With a calculation of effective masses (r2SCAN on HSE06's structure, without spin-orbit coupling), we obtain for rhombohedral LaGaO3 (R-3c) a mh* along the lightest direction of 0.95 m₀, a largest principal effective mass of holes of 2.15 m₀, an energy separation between the highest and second-highest valence bands at the VBM k-point of 0.71 eV, a minimum energy separation to the next conduction band for states near the CBM of 0.48 eV and a minimum VB1–VB2 splitting over states near the VBM of 0.14 eV.

Calculations on ZnAl2O4 spinel (Fd-3m) with a calculation of effective masses (r2SCAN on HSE06's structure, without spin-orbit coupling) yield a mh* along the lightest direction of 1.84 m₀, a largest principal effective mass of holes of 1.84 m₀, an energy separation between the highest and second-highest valence bands at the VBM k-point of 0.00 eV, a minimum energy separation to the next conduction band for states near the CBM of 3.28 eV and a minimum VB1–VB2 splitting over states near the VBM of 0.00 eV.

Calculations on wurtzite GaN (P63mc) with a calculation of effective masses (r2SCAN on HSE06's structure, without spin-orbit coupling) yield a mh* along the lightest direction of 1.48 m₀, a largest principal effective mass of holes of 1.60 m₀, an energy separation between the highest and second-highest valence bands at the VBM k-point of 0.00 eV, a minimum energy separation to the next conduction band for states near the CBM of 2.36 eV and a minimum VB1–VB2 splitting over states near the VBM of 0.00 eV. As measured, it has a hole mass of 0.8 m_e (wurtzite).

With a calculation of effective masses (r2SCAN on HSE06's structure, without spin-orbit coupling), we obtain for monoclinic LiGaAs2O7 (C2, No. 5) a mh* along the lightest direction of 2.31 m₀, a largest principal effective mass of holes of 11.63 m₀, an energy separation between the highest and second-highest valence bands at the VBM k-point of 0.32 eV, a minimum energy separation to the next conduction band for states near the CBM of 3.66 eV and a minimum VB1–VB2 splitting over states near the VBM of 0.17 eV.

Calculations on monoclinic lithium cadmium oxide Li14Cd4O9 (C2/m, No. 12) with a calculation of effective masses (r2SCAN on HSE06's structure, without spin-orbit coupling) yield a mh* along the lightest direction of 0.26 m₀, an energy separation between the highest and second-highest valence bands at the VBM k-point of 2.96 eV, a minimum energy separation to the next conduction band for states near the CBM of 1.35 eV, a minimum VB1–VB2 splitting over states near the VBM of 2.58 eV, an energy separation between the CBM and the opposite-spin conduction band edge of 0.00 eV and a magnitude of the exchange splitting of the valence band edge of 0.00 eV.

With a calculation of effective masses (r2SCAN on HSE06's structure, without spin-orbit coupling), we obtain for monoclinic Li8GeO6 (C2, No. 5) a mh* along the lightest direction of 1.80 m₀, an energy separation between the highest and second-highest valence bands at the VBM k-point of 0.33 eV, a minimum energy separation to the next conduction band for states near the CBM of 1.47 eV and a minimum VB1–VB2 splitting over states near the VBM of 0.24 eV.

With DFT-r2SCAN, we obtain for Sr3SnSe2S2 (Fmm2) a mh* along the lightest direction of 0.15 m₀, a largest principal effective mass of holes of 8.93 m₀, a hole DOS mass of 0.67 m₀, an energy separation between the highest and second-highest valence bands at the VBM k-point of 1.96 eV, a minimum VB1–VB2 splitting over states near the VBM of 1.84 eV and a magnitude of the exchange splitting of the valence band edge of 0.00 eV.

With a calculation of effective masses (r2SCAN on HSE06's structure, without spin-orbit coupling), we obtain for rhombohedral ZnAlAsSe (R3m, No. 160) a mh* along the lightest direction of 0.40 m₀, a largest principal effective mass of holes of 1.65 m₀, an energy separation between the highest and second-highest valence bands at the VBM k-point of 0.00 eV, a minimum energy separation to the next conduction band for states near the CBM of 0.93 eV, a minimum VB1–VB2 splitting over states near the VBM of 0.00 eV and an average effective mass of the heavier carrier (r2SCAN) of 0.53 m₀.

Calculations on monoclinic lithium magnesium aluminum selenide LiMgAlSe3 (Cm, No. 8) with a calculation of effective masses (r2SCAN on HSE06's structure, without spin-orbit coupling) yield a mh* along the lightest direction of 0.43 m₀, a largest principal effective mass of holes of 6.97 m₀, an energy separation between the highest and second-highest valence bands at the VBM k-point of 0.74 eV, a minimum energy separation to the next conduction band for states near the CBM of 1.26 eV and a minimum VB1–VB2 splitting over states near the VBM of 0.47 eV.

With a calculation of effective masses (r2SCAN on HSE06's structure, without spin-orbit coupling), we obtain for scheelite-type PbWO4 (I41/a, No. 88) a mh* along the lightest direction of 1.37 m₀, a largest principal effective mass of holes of 3.61 m₀, an energy separation between the highest and second-highest valence bands at the VBM k-point of 0.60 eV, a minimum energy separation to the next conduction band for states near the CBM of 0.36 eV and a minimum VB1–VB2 splitting over states near the VBM of 0.20 eV.

With a calculation of effective masses (r2SCAN on HSE06's structure, without spin-orbit coupling), we obtain for cubic potassium rhodium gallium hydride K2RhGaH6 (Fm-3m, No. 225) a mh* along the lightest direction of 0.15 m₀, a largest principal effective mass of holes of 0.15 m₀, an energy separation between the highest and second-highest valence bands at the VBM k-point of 1.48 eV, a minimum energy separation to the next conduction band for states near the CBM of 0.00 eV, a minimum VB1–VB2 splitting over states near the VBM of 1.38 eV and an energy separation between the CBM and the opposite-spin conduction band edge of 0.00 eV.

With a calculation of effective masses (r2SCAN on HSE06's structure, without spin-orbit coupling), we obtain for rhombohedral calcium tin nitride CaSnN2 (R-3m, No. 166) a mh* along the lightest direction of 0.74 m₀, a largest principal effective mass of holes of 0.86 m₀, an energy separation between the highest and second-highest valence bands at the VBM k-point of 0.47 eV, a minimum energy separation to the next conduction band for states near the CBM of 2.20 eV, a minimum VB1–VB2 splitting over states near the VBM of 0.00 eV and an average effective mass of the heavier carrier (r2SCAN) of 0.78 m₀.